Computed values

Crystal, Symmetry, Functional, Result
tetragonal Cu2LaO2Se2Y, "P4mm, tetragonal", r²SCAN, shear modulus μ 32.4 GPa; modulus of elasticity 86.4 GPa; ν 0.33; crystal density 6.55 g/cc; hydrostatic bulk modulus 83.9 GPa; universal anisotropy factor AU 1.4
monoclinic HfLi2S6Sc2, "C2/m, monoclinic", r²SCAN, minimum Hf–S interatomic distance 2.54 Å; minimum Sc–S interatomic distance 2.57 Å; minimum Li–S interatomic distance 2.65 Å
orthorhombic AlMn3Ru4, "Pmmm, orthorhombic", r²SCAN, bulk elastic modulus 211 GPa
orthorhombic AuP2Pd5, "Immm, orthorhombic", r²SCAN, calculated band gap Eg 0.0 eV
monoclinic GaPd3Sn, "P21/m, monoclinic", r²SCAN, reflectance at 450 nm 48 %; reflectance at 550 nm 57 %; reflectance at 633 nm 60 %; reflectance at 650 nm 61 %
monoclinic CsKS2SeSn, "C2/m, monoclinic", r²SCAN+rVV10, energy offset between the first and second valence bands 0.05 eV
trigonal Ba2In6Mg, "P-3m1, trigonal", r²SCAN, reflectance trough wavelength 420 nm; R at the reflectance dip 59 %
Na3AlCr2Se6, C2/m, r²SCAN, fully spin-polarised energy range at the top of the valence band 0.09 eV; opposite-spin conduction band edge above the CBM 0.49 eV
triclinic AcCs2O7Pu2, "P1, triclinic", r²SCAN, electron effective mass mn* (density of states) 11 m_e; effective density of states in the conduction band at room temperature 8.7e+20 cm^-3; gap to the next-higher conduction band in the same spin channel 0.17 eV; hole effective mass 16 m_e; valence-band density-of-states effective mass 11 m_e; valence band effective density of states Nv at room temperature 9.1e+20 cm^-3
Cu2ZrSe2S, C2/m, r²SCAN, ⟨V_Bader⟩(Cu) 13.8 Å^3; ⟨V_Bader⟩(Zr) 13.2 Å^3; ⟨V_Bader⟩(Se) 28.1 Å^3; ⟨V_Bader⟩(S) 23.4 Å^3
hexagonal Ga3GeLa2, "P-6m2, hexagonal", r²SCAN, electric field gradient Vzz at La 4.25 ×10²¹ V/m²; La-site field-gradient asymmetry parameter 0.00; La quadrupolar coupling constant CQ (absolute value) 21.2 MHz; maximum lanthanum nuclear quadrupole resonance (NQR) frequency 4.54 MHz; electric field gradient Vzz at Ge -7.46 ×10²¹ V/m²; Ge-site field-gradient asymmetry parameter 0.00
Pd4Ag4Au5, I4/m, r²SCAN, resistivity–mean free path product along the worst axis 16.0 ×10⁻¹⁶ Ω m²
hexagonal Cr3KS3, "P63/m, hexagonal", r²SCAN, electron effective mass mn* (density of states) 4.1 m_e; effective density of states in the conduction band at room temperature 2.1e+20 cm^-3; gap to the next-higher conduction band in the same spin channel 0.00 eV; hole effective mass 7.6 m_e; valence-band density-of-states effective mass 13 m_e; valence band effective density of states Nv at room temperature 1.1e+21 cm^-3
tetragonal Cu4O17P4SrTi, "P4212, tetragonal", r²SCAN, bulk elastic modulus 84 GPa
monoclinic Cl4HfI2Tl2, "C2/m, monoclinic", r²SCAN+rVV10, minimum Hf–Cl interatomic distance 2.43 Å; minimum Hf–I interatomic distance 2.87 Å; minimum Tl–Cl interatomic distance 3.34 Å
trigonal Al3CuY2, "P3m1, trigonal", r²SCAN, interband imaginary permittivity ε″ at 0.5 eV 34; interband imaginary permittivity ε″ at 0.75 eV 38; interband imaginary permittivity ε″ at 1 eV 34; interband imaginary permittivity ε″ at 1.25 eV 35; interband imaginary permittivity ε″ at 1.5 eV 23; interband imaginary permittivity ε″ at 2 eV 17